| Crystal | Symmetry | Case | Method | Remark | Result |
|---|---|---|---|---|---|
| InGaZnO₄ | #10 | complex of a substitutional tungsten impurity at the indium site and a zinc antisite on the gallium site (WIn–ZnGa), Ga and Zn ordered in rows, charge +2, on the In site with 6 O at 2.15 to 2.21 Å | r2SCAN | such values missed their lab check, which had only other elements | initial-state ΔBE(Zn 2p) vs. defect-free crystal (single atom at r = 4.7 Å from defect center) 0.14 eV |
| the reaction acac* → CH3C(O)CHC(CH2)O* + H* on Si-terminated PtSi(011) (axes b < a < c) | - | acac: acetylacetonate | harmonic transition-state theory on rev-vdW-DF2 | this method missed its lab check on barriers | log10 of the rate constant of the forward reaction in s⁻¹ at 200 °C 8.8; log10 of the rate constant of the forward reaction in s⁻¹ at 300 °C 9.3; log10 of the rate constant of the forward reaction in s⁻¹ at 400 °C 9.7; log10 of the site-normalized backward rate constant in s⁻¹ at unit coverages, 300 °C 4.9 |
| Ag | - | complex of substitutional palladium and the vacancy (PdAg–VAg), in the lowest form on its migration path | PBEsol | a rival form or path lies close; this method missed its lab check | defect relaxation volume -7.9 Å3 |
| pseudomorphic Re overlayer on clean MgO(100) | - | - | PBEsol | the same calculation in r2SCAN+rVV10 missed its lab check on wetting | per-atom energy of deposited monolayer 1 relative to the unstrained bulk metal (negative if the film wets the substrate) 4.19 eV; layer-resolved formation energy per atom, ML 2, relative to unstrained bulk metal -1.57 eV; layer-resolved formation energy per atom, ML 3, relative to unstrained bulk metal 1.13 eV; Δγ = (EML/sub − E_sub − N E_bulk)/A 7.63 J/m^2; monolayer binding energy per adatom, relative to atoms in vacuum, for the first ML (> 0 if bound) 4.60 eV |
| subsurface interstitial Cl under the Al/Sc-terminated Al3Sc(111) surface | - | 1.1 Cl atoms/nm², most stable site 2.15 to 4.3 Å deep | RPBE on rescaled rev-vdW-DF2 geometries | the same calculation in rev-vdW-DF2 missed its lab check on pure metals; a host atom moved far off its site | absorption energy E_abs of Cl referenced to HCl(g) − 1/2 H₂(g) (negative when exothermic) 3.87 eV; relative energy vs. surface Cl 5.12 eV |
| an isolated pair of neutral Tc and Hf atoms | - | lowest electronic state found | scalar-relativistic r²SCAN | - | highest occupied molecular orbital (HOMO) energy at r = 0.35 Å -4.62 eV; highest occupied molecular orbital (HOMO) energy at r = 0.4 Å -2.79 eV; highest occupied molecular orbital (HOMO) energy at r = 0.45 Å -2.91 eV; highest occupied molecular orbital (HOMO) energy at r = 0.5 Å -2.02 eV; highest occupied molecular orbital (HOMO) energy at r = 0.6 Å -1.89 eV; highest occupied molecular orbital (HOMO) energy at r = 0.7 Å -2.14 eV |
| short-circuited IrAl/BaTiO₃/IrAl (001) heterostructure with Ir-terminated IrAl and with BaTiO₃ in the tetragonal P4mm phase | - | 17 cation planes thick, ending in TiO2, CsCl-type IrAl strained to fit the film, abrupt single-domain model | r²SCAN+rVV10 | not checked against measurements | electrode ε2 (lower principal value, matched to film, tensile +) -6.2 %; upper principal value of the electrode's lattice-mismatch strain when fitted to the film (positive if stretched) -6.2 % |
| pair of neutral Zn and Cd atoms in vacuum | - | lowest electronic state found, relative to the separate atoms | scalar-relativistic r²SCAN | not checked against measurements | interatomic potential at 0.8 Å 405.5 eV; interatomic potential at 0.9 Å 256.9 eV; interatomic potential at 1 Å 164.8 eV; interatomic potential at 1.1 Å 105.5 eV; interatomic potential at 1.2 Å 67.19 eV; interatomic potential at 1.3 Å 43.27 eV |
| gas-phase dissociation SnH2(vinyl) → SnH2 + C2H3 | - | - | ωB97M-V//ωB97X-D3(BJ) | not checked against measurements | ΔE_diss(0 K) 2.07 eV |
| MgAl2 | I41/amd | r2SCAN structure | LAK + Boltzmann transport with a constant mean free path | not checked against measurements | transverse orbital magnetoresistance Δρ/ρ at Bλ = 100 T nm (averaged over three axes) 7.5 %; transverse orbital magnetoresistance Δρ/ρ at Bλ = 1000 T nm (averaged over three axes) 110 %; longitudinal orbital MR ratio [ρ(B) − ρ(0)]/ρ(0) at Bℓ = 100 T nm, three-axis mean 4.4 %; longitudinal orbital MR ratio [ρ(B) − ρ(0)]/ρ(0) at Bℓ = 1000 T nm, three-axis mean 48 % |
| oxygen-vacancy–hydrogen complex near the interface of an amorphous HfO₂ film on amorphous InGaZnO₄ | - | 1.0 Å into the amorphous InGaZnO4 from interface 1 | HSE06 | one site in one model; one charge is only metastable; the glass itself may hold the carrier; the passivant doesn't stay bonded at the defect; includes a wider rearrangement of the stack; its depth differs with its charge; this method missed its lab check | (+3/+1) charge transition level above the a-InGaZnO₄ VBM 3.24 eV |
| (Al, Ta) co-doped rutile TiO₂ with 1 Al and 1 Ta on Ti sites in 8 formula units | - | lowest arrangement found, (110) film clamped to the lattice of RuO2, space group Cm, the ideal rutile cell's axes a ≤ b, single domain at 0 K and fixed strain | LDA | the same calculation in r2SCAN+rVV10 missed its lab check; for one orientation of the dopants; the cell is polar, so this may be a frozen ferroelectric's response; undoped rutile TiO2 comes out much too soft | average static dielectric constant 119; out-of-plane ε(0) 112; εa(0) 102; static εr along b 102; static relative permittivity along the c axis 153 |
| dissociative electron capture by gaseous ScOCl to give ScCl + O⁻ | - | - | ωB97M-V//ωB97X-D3(BJ) | not checked against measurements; a ground state's spin is unsure; spin-contaminated | thermodynamic threshold energy at 0 K 5.43 eV |
| La,Ce-codoped t-Hf₀.₅Zr₀.₅O₂ (P42/nmc) with 12.5% La and 6.25% Ce on the cation sublattice and 3.12% of O sites vacant for charge compensation | - | stress-free, one quasi-random Hf13Zr13La4Ce2O62 cell | r²SCAN+rVV10 | not checked against measurements; the tetragonal cell is distorted, and is tetragonal only on average | isotropic aggregate bulk modulus, (KV + KR)/2 198 GPa; arithmetic mean of the Voigt and Reuss shear moduli 77 GPa |
| amorphous Si₃N₄ with 4.3×10¹⁴ cm⁻² NH₂ and 4.3×10¹⁴ cm⁻² NH | - | reaction Mo(MeCp)(CO)2(NO) → Mo(MeCp)(CO)(NO)* + CO (Mo(MeCp)(CO)2(NO) = dicarbonyl(methylcyclopentadienyl)(nitrosyl)molybdenum) at a full inhibitor layer of acetic acid (bound by AcOH + NH2* → C2H3O2* + NH3; 4.3 per nm²), 1.16 nm² cell | ωB97M-V//r²SCAN+rVV10 | not checked against measurements; its edge-sharing tetrahedra may be unusually reactive; one patch of a glass that a learned potential made; the slab has a lower form | reaction energy to the adsorbed products, relative to the separated reactants 0.56 eV; energy of the separated products relative to the separated reactants 0.76 eV |
| quartz (SiO₂) | #154 | complex of a substitutional boron impurity at the silicon site and a missing oxygen atom (BSi–VO), net spin 0 μB at charge +1 and 1 μB at charge 0, in a metastable form at charge 0 | r2SCAN | one vibration describes it poorly; such values missed their lab check | Huang-Rhys parameter for charge state +1, from the relaxed geometry of charge state 0 82; effective vibrational energy ħΩ of the charge +1 state along the +1/0 configuration coordinate 32 meV; effective vibrational energy ħΩ of the charge 0 state along the +1/0 configuration coordinate 18 meV; 0 K emission peak width (FWHM) for capture of a VBM hole by the 0 charge state 0.54 eV |
| bare W(110) | - | tetrakis(dimethylamido)hafnium adsorbed on a full inhibitor layer of trimethoxy(propyl)silane (bound by Si(nPr)(OMe)3 → SiC5H13O2* + CH2O* + ½ H2; 2.0 per nm²), 1.48 nm² cell | transition-state theory on optB88-vdW//r²SCAN+rVV10 | not checked against measurements; the inhibitors move aside, over an unknown barrier; with estimated vibrations | activation energy of non-dissociative desorption at 250 °C (Arrhenius) 0.98 eV; log10 of the first-order rate constant for molecular desorption in s⁻¹ at 150 °C 7.4; log10 of the first-order rate constant for molecular desorption in s⁻¹ at 250 °C 9.6; log10 of the first-order rate constant for molecular desorption in s⁻¹ at 350 °C 11.1 |
| amorphous SiO2 with one OH group to six Si (modelled as Si36O75H6) | - | one H2 molecule, at one cell's lowest site, centred 3.18 Å from the nearest atom of the undisturbed glass, closest contact H to O 2.96 Å | r²SCAN+rVV10 | not checked against measurements; the glass is a bond-switching model | binding energy of the dissolved species in the host (free gas as zero, negative if bound) -0.14 eV; zero-point correction to the dissolution energy 0.05 eV |
| wurtzite Al₀.₇₅Sc₀.₂₅N doped with Si (12.5% of cation sites), charge-compensated by cation vacancies (4.17% of cation sites) | - | stress-free, one quasi-random Al28Sc12Si6N48 cell, single domain | HSE06 | not checked against measurements | piezoelectric constant e33 2.30 C m⁻²; piezoelectric constant e31 -0.53 C m⁻²; piezoelectric constant e15 -0.22 C m⁻²; clamped-film piezoelectric coefficient e31,f -1.60 C m⁻² |
| In-Ga-Zn oxide (amorphous, 10:1:1 metal atomic ratio) | - | In atom (neighbours O at 2.09, 2.13, 2.15, 2.23 and 2.27 Å; H at 1.98 Å; nearest metal In at 3.12 Å; 1.98 Å from the defect) at interstitial H (charge -1; as H on metal; nearest metals In at 2.0 Å, In at 2.0 Å, In at 2.5 Å, In at 3.0 Å and Zn at 3.1 Å) | LAK on r²SCAN geometries | such values missed their lab check, which had only other elements; a learned potential made the glass; usually not the lowest form at this charge | ¹¹⁵In C_Q 193 MHz; electric field gradient asymmetry parameter 0.38 |
| 4H-SiC | - | complex of fluorine at an interstitial site and fluorine at an interstitial site (Fᵢ–Fᵢ), 4H polytype, charge -1, spin 1/2, about Cs symmetry, nucleus: C with 3 Si at 1.81 to 1.86 Å, with the most spin | HSE06 | this charge is never the stable one | carbon-13 contact hyperfine coupling 83.4 MHz; b(¹³C) (where A∥ = a + 2b) 69.5 MHz; net spin within the atom's Voronoi cell 0.711 electrons; net s-electron spin within the atom's projector augmented-wave sphere 0.025 electrons; PAW-sphere p spin population of the atom 0.389 electrons |
| single adatom of Mo on Ru(0001) with one quarter of its top-layer sites taken by Ti | - | - | transition-state theory on r²SCAN+rVV10 | not checked against measurements; the added element's arrangement is assumed | hop frequency per pathway in the easiest direction at 25 °C 3e-15 s⁻¹; hop frequency per pathway in the easiest direction at 100 °C 8.4e-10 s⁻¹; hop frequency per pathway in the easiest direction at 250 °C 0.0014 s⁻¹; hop frequency per pathway in the easiest direction at 400 °C 3.8 s⁻¹ |
| ZnSe | #216 | 90° Shockley partials, Burgers vector 1/6⟨112⟩, line along ⟨110⟩, glide plane (111), core structure: glide set, unreconstructed, dipole array with cores 19 Å apart | r2SCAN | not checked against measurements | most acute bond angle at the zinc core 89 deg; max. bond angle, Zn dislocation core 121 deg; lowest Voronoi volume change per atom with respect to the bulk, Zn core -3.9 %; maximum Voronoi volumetric strain of an atom at the Zn core, relative to bulk 13.4 % |
| gaseous TeO2(OH) | - | name: hydroxodioxotellurium | binary-encounter-Bethe (BEB) theory on Hartree-Fock orbitals with an ωB97M-V threshold | not checked against measurements | 12 eV total electron ionisation (EI) cross-section 0.0651 Å²; 15 eV total electron ionisation (EI) cross-section 0.526 Å²; 20 eV total electron ionisation (EI) cross-section 1.95 Å²; 30 eV total electron ionisation (EI) cross-section 4.45 Å²; 50 eV total electron ionisation (EI) cross-section 6.86 Å²; 70 eV total electron ionisation (EI) cross-section 7.68 Å² |